Relaxed structures from a DFT study of Sn on Zn's site at the threading mixed (a+c) dislocation in ZnO (P63mc)

They can include metastable forms and reference structures, such as a clean host or a free molecule. Learned potentials proposed many of the starting structures, and made any amorphous part.

The defect in the dipole's cell (O336SnZn335, charge +2), relaxed in r2SCAN:
672
Lattice="19.4025 -19.5811 2.2742 19.1206 19.5811 -3.3933 0 0 10.4225" pbc="T T T"
O 21.905 9.3 -1.973
O 17.113 12.097 -2.018
O 23.56 12.129 -2.005
O 15.626 14.972 -1.961
O 20.356 12.103 -1.942
Zn 28.358 7.507 -1.767
O 18.909 14.91 -1.834
O 22.142 14.93 -1.834
Zn 13.828 10.259 -1.664
Zn 26.732 10.264 -1.622
O 17.661 17.721 -1.611
O 20.873 17.719 -1.619
Zn 15.49 13.046 -1.459
Zn 25.158 7.497 -1.427
Zn 17.036 10.195 -1.434
Zn 23.521 10.267 -1.399
Zn 25.188 13.068 -1.42
Zn 26.887 4.763 -1.348
Zn 18.701 7.411 -1.321
Zn 21.955 7.46 -1.287
Zn 20.289 10.226 -1.34
Zn 18.733 13.009 -1.309
Zn 21.971 13.043 -1.297
Zn 17.297 15.819 -1.183
Zn 20.518 4.665 -1.108
Zn 23.736 4.695 -1.14
Zn 20.537 15.827 -1.138
Zn 35.752 0.896 -0.97
Zn 28.904 2.142 -0.984
Zn 32.545 1.27 -0.901
Zn 25.744 1.951 -0.88
Zn 19.289 18.62 -0.897
Zn 19.362 1.903 -0.827
Zn 22.558 1.911 -0.824
O 32.963 4.833 -0.668
O 11.658 1.887 -0.551
Zn 21.323 -0.886 -0.483
Zn 24.501 -0.865 -0.487
Zn 27.635 -0.755 -0.491
Zn 34.614 3.763 -0.423
O 7.221 4.707 -0.301
O 31.654 -4.39 -0.151
Zn 13.015 0.558 -0.236
Zn 26.544 -3.637 -0.123
O 10.555 4.623 -0.14
O 9.032 7.476 -0.089
Zn 3.651 0.919 0.014
Zn 6.85 0.934 -0.007
Zn 10.031 0.878 -0.02
O 29.845 4.805 0.038
Zn 17.036 -3.744 0.137
Sn 29.98 -3.319 0.15
O 10.698 10.313 0.066
Zn 28.396 -6.46 0.205
Zn 5.587 3.732 0.231
O 12.31 7.38 0.161
O 28.251 7.551 0.199
Zn 8.836 3.71 0.292
O 13.962 4.4 0.339
O 13.873 10.292 0.33
O 26.657 10.307 0.346
Zn 31.598 4.221 0.434
Zn 7.364 6.533 0.427
Zn 31.631 -6.406 0.492
Zn 12.129 3.564 0.5
O 15.476 7.353 0.474
O 25.121 7.488 0.541
O 15.509 13.109 0.529
O 12.348 -4.726 0.622
O 26.862 4.705 0.619
Zn 10.597 6.456 0.595
Zn 29.925 6.688 0.628
O 17.059 10.227 0.554
O 20.282 10.245 0.639
O 23.483 10.289 0.574
O 25.121 13.124 0.553
Zn 15.584 -6.575 0.675
O 33.866 -1.737 0.684
O 18.724 7.402 0.665
O 21.953 7.446 0.689
O 18.723 13.059 0.674
O 21.933 13.088 0.68
O 10.746 -7.488 0.789
O 17.258 4.545 0.765
O 23.752 4.645 0.834
Zn 12.238 9.258 0.796
Zn 28.329 9.411 0.812
O 17.271 15.887 0.804
O 20.495 15.889 0.844
O 30.747 -1.507 0.934
O 20.541 4.619 0.876
Zn 13.831 6.312 0.927
Zn 14.05 -3.927 1.028
Zn 33.487 -3.629 0.961
O 35.73 0.991 1.015
O 29.038 1.954 0.994
Zn 13.831 12.158 0.969
O 32.47 1.19 1.091
O 25.827 1.853 1.102
Zn 26.772 6.609 1.09
Zn 15.414 9.245 1.066
Zn 25.123 9.362 1.121
O 19.227 18.688 1.081
O 7.594 -7.463 1.172
Zn 12.425 -6.585 1.208
O 9.299 -4.684 1.193
O 16.179 1.717 1.169
O 19.392 1.828 1.159
O 22.608 1.846 1.159
Zn 28.493 3.856 1.184
Zn 17.084 6.462 1.244
Zn 18.667 9.29 1.241
Zn 17.089 12.089 1.203
Zn 23.569 12.138 1.234
Zn 15.587 3.619 1.343
Zn 23.58 6.545 1.321
Zn 21.913 9.328 1.263
Zn 20.346 12.103 1.29
Zn 15.613 14.927 1.274
Zn 10.821 -9.332 1.395
Zn 35.523 -0.928 1.421
Zn 20.35 6.522 1.368
Zn 18.894 14.885 1.393
Zn 22.129 14.912 1.4
O 6.203 -4.631 1.452
O 11.334 -1.945 1.497
O 14.931 -1.374 1.538
O 18.136 -1.021 1.55
O 21.365 -0.958 1.5
O 24.582 -0.945 1.49
O 27.792 -0.914 1.48
Zn 18.904 3.722 1.547
Zn 25.366 3.75 1.491
O 34.499 3.819 1.532
O 8.167 -1.818 1.636
Zn 32.443 -0.743 1.591
Zn 22.162 3.739 1.582
Zn 17.642 17.666 1.616
Zn 20.853 17.683 1.611
Zn 9.253 -6.566 1.689
Zn 10.949 -3.833 1.746
O 4.963 -1.828 1.732
O 12.974 0.59 1.719
O 23.369 -3.74 1.793
Zn 27.479 1.047 1.83
Zn 34.185 1.907 1.816
O 23.353 -14.882 1.947
O 20.151 -3.753 1.859
O 26.627 -3.728 1.851
Zn 17.83 0.905 1.917
Zn 21.005 0.95 1.899
Zn 24.222 0.969 1.881
Zn 30.787 1.867 1.893
O 20.133 -14.892 2.031
O 21.916 -6.539 2.037
O 25.158 -6.522 2.033
O 3.666 0.965 1.995
O 6.875 0.989 1.972
O 10.05 0.958 1.952
O 21.903 -12.114 2.108
O 25.148 -12.097 2.076
O 23.576 -9.32 2.103
O 26.834 -9.307 2.148
O 16.977 -3.879 2.098
O 29.873 -3.758 2.132
Zn 7.827 -3.707 2.07
Zn 14.858 0.632 2.089
O 20.35 -9.339 2.206
O 18.707 -6.583 2.221
O 28.411 -6.505 2.179
Zn 4.637 -3.716 2.213
Zn 22.97 -1.842 2.222
Zn 26.173 -1.817 2.237
O 5.605 3.785 2.215
Zn 19.848 -18.693 2.338
O 16.982 -14.832 2.252
O 18.699 -12.093 2.284
Zn 19.773 -1.853 2.269
Zn 13.054 -1.455 2.321
Zn 9.829 -0.969 2.325
O 8.877 3.785 2.281
O 31.39 3.759 2.259
Zn 16.589 -1.97 2.36
Zn 29.34 -1.714 2.371
Zn 6.59 -0.916 2.41
O 7.383 6.582 2.409
Zn 21.769 -15.879 2.537
O 17.133 -9.317 2.478
O 31.683 -6.353 2.48
Zn 21.769 -4.641 2.53
Zn 24.969 -4.624 2.528
Zn 3.37 -0.933 2.463
O 12.212 3.677 2.503
O 15.517 -12.048 2.621
O 15.498 -6.541 2.64
Zn 33.114 4.67 2.627
O 10.638 6.505 2.582
O 29.858 6.559 2.592
Zn 18.591 -15.903 2.669
Zn 23.536 -13.061 2.672
Zn 25.196 -10.247 2.737
Zn 23.534 -7.445 2.686
Zn 26.755 -7.441 2.749
Zn 18.638 -4.686 2.701
Zn 28.171 -4.634 2.713
Zn 11.735 1.738 2.669
Zn 2.071 1.854 2.724
Zn 5.28 1.884 2.689
Zn 8.492 1.874 2.698
Zn 20.33 -13.078 2.772
Zn 21.984 -10.268 2.772
Zn 28.437 -10.245 2.842
Zn 20.355 -7.47 2.793
O 12.277 9.28 2.791
O 28.263 9.335 2.777
O 13.927 -9.3 2.901
Zn 30.024 -7.389 2.949
O 13.854 -3.662 2.882
O 33.41 -3.591 2.929
Zn 7.235 4.672 2.924
O 13.884 6.321 2.93
Zn 17.168 -13.036 3.03
Zn 18.79 -10.254 2.96
O 13.868 12.18 2.967
O 12.32 -12.042 3.12
Zn 17.175 -7.454 3.083
Zn 31.67 -4.503 3.145
Zn 10.535 4.573 3.072
O 26.71 6.521 3.059
Zn 9.004 7.458 3.13
O 15.45 9.239 3.061
O 25.087 9.317 3.09
O 12.336 -6.501 3.176
Zn 15.51 -4.651 3.185
O 28.387 3.705 3.15
O 17.119 6.427 3.233
O 18.683 9.274 3.224
O 21.904 9.299 3.239
O 17.108 12.103 3.193
O 23.558 12.129 3.206
Zn 15.613 -10.212 3.312
Zn 30.036 4.768 3.313
O 20.35 6.476 3.347
O 23.548 6.482 3.295
Zn 10.652 10.295 3.281
O 20.352 12.105 3.269
O 15.613 14.989 3.266
O 10.734 -9.274 3.362
O 35.441 -0.863 3.398
O 15.652 3.544 3.35
Zn 12.245 7.358 3.37
O 18.9 14.916 3.379
O 22.138 14.931 3.377
Zn 14.033 -12.914 3.485
Zn 14.01 -7.452 3.545
O 32.341 -0.659 3.535
O 18.917 3.656 3.537
O 25.307 3.656 3.463
Zn 13.845 4.391 3.519
Zn 28.356 7.515 3.45
O 22.138 3.663 3.562
Zn 13.828 10.258 3.551
Zn 26.729 10.267 3.59
O 17.65 17.724 3.599
O 20.868 17.719 3.592
O 9.165 -6.495 3.657
O 10.808 -3.698 3.71
Zn 15.419 7.337 3.688
Zn 15.481 13.056 3.75
Zn 12.414 -10.188 3.767
O 27.377 0.918 3.803
O 30.611 1.347 3.772
O 34.197 2.056 3.791
Zn 25.159 7.494 3.783
Zn 17.034 10.2 3.777
Zn 23.521 10.266 3.811
Zn 25.186 13.069 3.792
Zn 12.515 -4.664 3.873
Zn 33.812 -1.845 3.906
O 17.794 0.832 3.893
O 20.965 0.868 3.878
O 24.16 0.871 3.86
Zn 26.892 4.753 3.858
Zn 18.701 7.412 3.891
Zn 21.957 7.458 3.924
Zn 20.289 10.227 3.871
Zn 18.729 13.013 3.901
Zn 21.969 13.044 3.914
Zn 10.843 -7.434 4.036
O 7.734 -3.627 4.041
O 14.779 0.578 4.049
Zn 17.217 4.596 3.974
Zn 17.28 15.823 4.033
Zn 20.52 4.664 4.103
Zn 23.741 4.689 4.07
Zn 20.531 15.827 4.073
O 4.572 -3.65 4.189
O 19.728 -1.932 4.247
O 22.931 -1.919 4.201
O 26.136 -1.913 4.211
Zn 35.752 0.903 4.243
Zn 28.885 2.12 4.232
O 19.844 -18.637 4.32
O 16.595 -2.098 4.337
O 29.304 -1.871 4.274
O 12.967 -1.32 4.284
O 9.736 -0.876 4.311
Zn 32.555 1.221 4.291
Zn 25.747 1.933 4.333
Zn 19.281 18.622 4.312
Zn 7.632 -7.44 4.419
Zn 9.331 -4.709 4.441
O 3.305 -0.867 4.442
O 6.512 -0.84 4.39
Zn 16.157 1.85 4.38
Zn 19.361 1.902 4.384
Zn 22.558 1.907 4.388
O 21.766 -15.831 4.517
O 21.723 -4.689 4.506
O 24.977 -4.659 4.511
O 18.555 -15.843 4.644
O 23.533 -13.02 4.65
Zn 30.638 -0.499 4.554
O 32.916 4.766 4.564
O 20.296 -13.043 4.746
O 21.957 -10.249 4.745
O 25.205 -10.216 4.717
O 23.522 -7.448 4.663
O 26.794 -7.414 4.734
O 18.546 -4.752 4.668
Zn 6.199 -4.646 4.693
O 28.28 -4.605 4.689
Zn 11.252 -2.068 4.739
Zn 21.325 -0.888 4.727
Zn 24.514 -0.881 4.719
Zn 27.648 -0.796 4.739
O 2.018 1.912 4.701
O 5.234 1.943 4.667
O 8.454 1.945 4.677
O 11.657 1.888 4.66
O 28.467 -10.212 4.83
O 20.295 -7.487 4.762
Zn 14.896 -1.3 4.769
Zn 18.11 -0.912 4.773
Zn 34.594 3.724 4.797
O 18.725 -10.256 4.93
O 30.077 -7.363 4.945
Zn 8.13 -1.869 4.867
O 7.219 4.708 4.91
O 17.088 -13.025 4.997
O 17.078 -7.504 5.05
Zn 23.329 -3.683 5.027
Zn 4.936 -1.863 4.963
Zn 13.014 0.558 4.975
Zn 18.273 -17.741 5.092
O 15.353 -4.764 5.14
O 31.699 -4.43 5.14
Zn 20.14 -3.677 5.093
Zn 26.564 -3.655 5.102
O 10.554 4.624 5.072
O 9.031 7.477 5.123
Zn 23.391 -14.916 5.182
Zn 3.651 0.92 5.225
Zn 6.849 0.935 5.204
Zn 10.031 0.878 5.191
Zn 20.194 -14.933 5.271
Zn 21.932 -12.123 5.346
Zn 25.151 -12.106 5.309
O 15.513 -10.265 5.277
Zn 23.575 -9.304 5.338
Zn 21.91 -6.496 5.273
Zn 25.126 -6.49 5.257
Zn 17.035 -3.743 5.349
Zn 29.88 -3.61 5.278
O 29.885 4.781 5.269
O 10.696 10.315 5.277
O 13.896 -13.044 5.444
Zn 20.376 -9.323 5.448
Zn 26.81 -9.297 5.383
Zn 28.373 -6.466 5.419
Zn 5.585 3.733 5.442
O 12.309 7.381 5.373
O 28.27 7.539 5.415
Zn 17.061 -14.914 5.496
Zn 18.754 -12.119 5.529
O 13.901 -7.51 5.509
Zn 18.736 -6.534 5.467
Zn 8.835 3.711 5.503
O 13.962 4.4 5.55
O 13.873 10.291 5.545
Zn 7.363 6.534 5.639
O 26.663 10.302 5.558
O 12.324 -10.256 5.731
Zn 17.19 -9.335 5.727
Zn 31.633 -6.39 5.7
Zn 12.129 3.564 5.712
Zn 31.59 4.026 5.68
O 15.476 7.352 5.686
O 15.513 13.103 5.738
O 12.349 -4.723 5.834
O 26.862 4.713 5.824
Zn 10.596 6.457 5.807
Zn 29.945 6.663 5.845
O 25.123 7.49 5.751
O 17.06 10.226 5.764
O 20.283 10.245 5.85
O 23.485 10.289 5.784
O 25.123 13.122 5.765
Zn 15.59 -12.115 5.879
Zn 15.583 -6.572 5.886
O 33.821 -1.723 5.897
O 18.724 7.402 5.876
O 21.953 7.447 5.9
O 18.725 13.056 5.884
O 21.935 13.088 5.891
O 10.746 -7.486 6
O 17.256 4.544 5.976
O 23.75 4.648 6.044
Zn 12.237 9.259 6.005
Zn 28.335 9.402 6.022
O 17.273 15.885 6.021
Zn 14.012 -9.341 6.148
Zn 33.38 -3.645 6.098
O 20.54 4.62 6.087
Zn 13.83 6.312 6.138
O 20.496 15.888 6.055
Zn 14.05 -3.92 6.242
O 35.749 0.998 6.228
O 28.982 1.985 6.192
Zn 13.83 12.162 6.175
O 32.579 1.333 6.255
O 25.803 1.863 6.312
Zn 26.775 6.613 6.299
Zn 15.415 9.244 6.275
Zn 25.125 9.363 6.333
O 19.234 18.689 6.29
Zn 12.43 -12.087 6.361
O 7.592 -7.461 6.384
Zn 12.426 -6.583 6.419
O 9.298 -4.683 6.404
O 16.177 1.716 6.381
O 19.387 1.828 6.37
O 22.597 1.847 6.37
Zn 28.492 3.867 6.399
Zn 17.091 12.088 6.412
Zn 23.57 12.137 6.446
O 30.617 -0.536 6.484
Zn 17.084 6.462 6.455
Zn 23.582 6.547 6.532
Zn 18.668 9.289 6.451
Zn 21.915 9.328 6.474
Zn 20.347 12.102 6.5
Zn 15.597 14.931 6.454
Zn 10.822 -9.33 6.608
Zn 35.508 -0.925 6.623
Zn 15.586 3.618 6.555
Zn 20.351 6.522 6.578
Zn 18.894 14.883 6.601
Zn 22.13 14.911 6.61
O 6.201 -4.63 6.664
O 11.332 -1.944 6.708
O 14.927 -1.379 6.748
O 21.352 -0.96 6.71
O 24.553 -0.949 6.698
O 27.682 -0.891 6.692
Zn 25.366 3.758 6.701
O 8.166 -1.817 6.848
O 18.13 -1.023 6.761
Zn 32.511 -0.635 6.823
Zn 18.903 3.722 6.758
Zn 22.162 3.74 6.792
O 34.524 3.86 6.752
Zn 17.653 17.664 6.825
Zn 20.857 17.682 6.821
Zn 9.253 -6.565 6.9
O 4.961 -1.827 6.943
O 12.973 0.591 6.93
Zn 10.948 -3.832 6.957
O 23.369 -3.744 7.011
Zn 27.456 1.052 7.038
Zn 30.725 1.567 7.039
O 18.217 -17.674 7.068
O 20.148 -3.757 7.071
O 26.639 -3.724 7.099
Zn 17.827 0.903 7.128
Zn 20.998 0.949 7.11
Zn 24.21 0.965 7.087
Zn 34.237 1.953 7.062
O 20.126 -14.893 7.243
O 23.351 -14.881 7.159
O 21.914 -6.544 7.248
O 25.158 -6.526 7.238
O 3.668 0.965 7.206
O 6.876 0.989 7.183
O 10.05 0.959 7.163
O 21.898 -12.115 7.319
O 25.149 -12.092 7.29
O 23.575 -9.321 7.314
O 16.976 -3.882 7.31
Zn 7.826 -3.707 7.281
O 29.966 -3.642 7.296
Zn 29.349 -1.726 7.293
Zn 14.857 0.63 7.3
O 20.344 -9.345 7.418
O 26.84 -9.29 7.369
O 18.703 -6.59 7.433
O 28.428 -6.451 7.416
Zn 4.634 -3.715 7.424
Zn 22.952 -1.848 7.433
O 5.607 3.786 7.426
Zn 19.848 -18.692 7.549
O 16.955 -14.852 7.46
O 18.685 -12.103 7.495
Zn 19.764 -1.858 7.481
Zn 26.136 -1.824 7.462
Zn 13.05 -1.452 7.533
Zn 9.828 -0.968 7.537
O 31.387 3.665 7.522
O 8.877 3.787 7.493
Zn 16.584 -1.973 7.572
Zn 6.588 -0.916 7.621
O 7.385 6.585 7.621
Zn 21.765 -15.878 7.748
O 17.122 -9.33 7.692
O 31.687 -6.361 7.7
Zn 21.767 -4.647 7.741
Zn 24.977 -4.631 7.727
Zn 3.366 -0.933 7.673
O 12.211 3.678 7.715
O 15.492 -12.077 7.84
Zn 28.281 -4.542 7.846
Zn 33.073 4.661 7.811
O 10.637 6.509 7.794
O 29.862 6.543 7.811
Zn 18.58 -15.902 7.878
Zn 23.535 -13.059 7.883
Zn 25.2 -10.239 7.947
Zn 23.536 -7.446 7.895
Zn 26.77 -7.412 7.95
O 15.496 -6.547 7.851
Zn 18.635 -4.692 7.912
Zn 11.734 1.74 7.881
Zn 2.076 1.856 7.936
Zn 5.282 1.886 7.9
Zn 8.492 1.876 7.909
Zn 20.325 -13.079 7.982
Zn 21.983 -10.269 7.982
Zn 20.352 -7.475 8.003
O 12.277 9.283 8.002
O 28.264 9.33 7.988
Zn 28.438 -10.243 8.053
O 13.925 -9.306 8.113
Zn 30.032 -7.385 8.148
O 13.855 -3.665 8.097
O 33.413 -3.588 8.111
Zn 7.236 4.675 8.136
O 13.883 6.322 8.141
Zn 17.154 -13.053 8.238
Zn 18.784 -10.262 8.171
Zn 31.638 -4.454 8.171
O 13.866 12.192 8.179
O 12.32 -12.048 8.325
Zn 17.171 -7.465 8.294
Zn 10.535 4.576 8.283
O 26.706 6.525 8.267
Zn 9.003 7.463 8.342
O 15.45 9.241 8.272
O 25.086 9.319 8.302
O 12.337 -6.504 8.388
Zn 15.509 -4.657 8.397
O 28.368 3.708 8.37
O 17.118 6.427 8.445
O 18.684 9.272 8.435
Zn 15.602 -10.236 8.522
Zn 30.044 4.729 8.489
O 23.546 6.486 8.506
Zn 10.653 10.296 8.495
O 10.738 -9.278 8.575
O 35.461 -0.863 8.598
O 15.652 3.544 8.561
O 20.35 6.476 8.558
Zn 12.245 7.36 8.581
Zn 14.003 -12.974 8.693
O 18.916 3.656 8.748
O 25.301 3.668 8.674
Zn 13.844 4.392 8.73
Zn 14.009 -7.458 8.757
O 32.438 -0.611 8.778
O 22.136 3.665 8.774
O 9.167 -6.497 8.868
O 10.809 -3.699 8.921
Zn 15.418 7.338 8.899
Zn 12.416 -10.2 8.979
O 27.383 0.952 9.028
O 30.613 1.329 9.019
O 34.2 2.079 9.046
Zn 12.514 -4.667 9.083
Zn 33.844 -1.871 9.11
O 17.794 0.832 9.105
O 20.966 0.869 9.09
O 24.163 0.88 9.071
Zn 10.844 -7.438 9.247
Zn 17.216 4.597 9.186
O 7.735 -3.628 9.253
O 29.223 -1.843 9.294
O 14.78 0.577 9.26
O 4.573 -3.651 9.401
O 22.931 -1.918 9.414
O 26.132 -1.893 9.446
O 19.852 -18.638 9.531
O 16.596 -2.099 9.549
O 19.729 -1.932 9.459
O 12.968 -1.32 9.496
O 9.737 -0.877 9.523
Zn 7.635 -7.443 9.63
O 6.514 -0.841 9.601
Zn 30.648 -0.522 9.591
Zn 16.157 1.849 9.591
O 21.771 -15.83 9.727
Zn 9.332 -4.71 9.652
O 21.728 -4.688 9.717
O 24.991 -4.661 9.715
O 3.308 -0.868 9.652
O 18.563 -15.838 9.854
O 23.538 -13.015 9.86
O 25.212 -10.203 9.928
O 23.529 -7.444 9.874
O 26.815 -7.376 9.939
O 18.549 -4.751 9.879
Zn 6.2 -4.648 9.904
O 28.418 -4.501 9.932
O 2.018 1.912 9.913
O 5.234 1.942 9.879
O 8.454 1.944 9.888
O 20.302 -13.039 9.956
O 21.962 -10.246 9.956
O 28.468 -10.204 10.041
O 20.299 -7.484 9.972
Zn 11.252 -2.069 9.95
Zn 14.896 -1.301 9.982
Zn 18.11 -0.912 9.984
O 18.731 -10.25 10.139
Zn 8.131 -1.87 10.078
O 17.098 -13.007 10.204
O 30.086 -7.356 10.15
Zn 23.334 -3.684 10.233
Zn 4.938 -1.864 10.174
Zn 18.288 -17.736 10.305
O 17.08 -7.503 10.261
Zn 20.143 -3.678 10.303
Zn 23.395 -14.912 10.392
O 15.356 -4.767 10.352
Zn 20.202 -14.929 10.481
Zn 25.155 -12.096 10.519
O 15.514 -10.262 10.487
Zn 23.577 -9.301 10.549
Zn 21.913 -6.495 10.484
Zn 25.128 -6.488 10.477
Zn 21.937 -12.119 10.558
Zn 26.816 -9.276 10.586
Zn 17.082 -14.891 10.71
O 13.893 -13.041 10.654
Zn 18.762 -12.11 10.74
Zn 20.38 -9.32 10.659
O 13.901 -7.511 10.721
Zn 18.738 -6.534 10.677
O 12.323 -10.261 10.945
Zn 17.19 -9.335 10.934
Zn 15.587 -12.117 11.079
Zn 14.012 -9.345 11.358
Zn 12.427 -12.094 11.575
O 18.216 -17.672 12.282
